Task: estimate the hybrid DFT (HSE06) result for Ag₄AuBi (space group Pmma, orthorhombic).
Answer: calculated E_gap with SO coupling 0.00 eV

Q: What does r2SCAN+rVV10 give for (O₂)PtF₆ (space group R3̄, rhombohedral)?
A: The calculated E_gap with SO coupling is 0.00 eV.

Q: What does DFT (r2SCAN) give for Sc6Ge2AsTe3 (space group C2/m)?
A: The calculated E_gap with SO coupling is 0.00 eV.

Task: estimate the DFT (r2SCAN) result for W₃MoAl (space group C2/m, monoclinic).
Answer: calculated E_gap with SO coupling 0.00 eV

Task: estimate the DFT (r2SCAN) result for Zr₆AlSn (space group P6̄m2, hexagonal).
Answer: calculated E_gap with SO coupling 0.00 eV

Task: estimate the r2SCAN+rVV10 result for Y₂Bi (space group I4/mmm, tetragonal).
Answer: calculated E_gap with SO coupling 0.00 eV

Q: What does DFT (r2SCAN) give for SrAu₂GaAl (space group P4/nmm, tetragonal)?
A: The calculated E_gap with SO coupling is 0.00 eV.

Q: What does DFT (r2SCAN) give for La2MgPt6B (space group R-3m)?
A: The calculated E_gap with SO coupling is 0.00 eV.

Task: estimate the DFT (r2SCAN) result for Ta₂V₄Si₃C₃ (space group C2/c, monoclinic).
Answer: calculated E_gap with SO coupling 0.00 eV

Q: What does DFT (r2SCAN) give for Au₂GaBi (space group R3̄m, rhombohedral)?
A: The calculated E_gap with SO coupling is 0.00 eV.

Q: What does DFT (r2SCAN) give for La2Pt2Sn (space group P4/mbm)?
A: The calculated E_gap with SO coupling is 0.00 eV.

Task: estimate the DFT (r2SCAN) result for Mg₃OsO₆ (space group R3̄, rhombohedral).
Answer: calculated E_gap with SO coupling 0.00 eV

Q: What does DFT (r2SCAN) give for Ir₃Te₄Se₂ (space group C2/m, monoclinic)?
A: The calculated E_gap with SO coupling is 0.00 eV.

Q: What does DFT (r2SCAN) give for Ca₃Cm₂Sb₃O₁₄ (space group P1̄, triclinic)?
A: The calculated E_gap with SO coupling is 0.00 eV.

Q: What does DFT (r2SCAN) give for Hf₄Mn₃Ru (space group P4/mmm, tetragonal)?
A: The calculated E_gap with SO coupling is 0.00 eV.

Task: estimate the DFT (r2SCAN) result for Hf3NiRh2InAl2 (space group Amm2).
Answer: calculated E_gap with SO coupling 0.00 eV

Q: What does DFT (r2SCAN) give for ScNiPdPt (space group Pmmm, orthorhombic)?
A: The calculated E_gap with SO coupling is 0.00 eV.

Q: What does DFT (r2SCAN) give for CaHf₄Pd₅ (space group P4/mmm, tetragonal)?
A: The calculated E_gap with SO coupling is 0.00 eV.

Task: estimate the DFT (r2SCAN) result for CoRhIr₄ (space group Cmc2₁, orthorhombic).
Answer: calculated E_gap with SO coupling 0.00 eV

Task: estimate the DFT (r2SCAN) result for Ca₂Pt₃Ga₄Sn (space group P4̄m2, tetragonal).
Answer: calculated E_gap with SO coupling 0.00 eV

Task: estimate the DFT (r2SCAN) result for TaNbGe2As2 (space group P4mm).
Answer: calculated E_gap with SO coupling 0.00 eV

Q: What does hybrid DFT (HSE06) give for Cu₃AsTe₄ (space group Pmn2₁, orthorhombic)?
A: The calculated E_gap with SO coupling is 0.00 eV.

Q: What does r2SCAN+rVV10 give for TaNi2Se2S (space group P21/m)?
A: The calculated E_gap with SO coupling is 0.00 eV.

Task: estimate the hybrid DFT (HSE06) result for HgSiSe2 (space group I4/mcm).
Answer: calculated E_gap with SO coupling 0.00 eV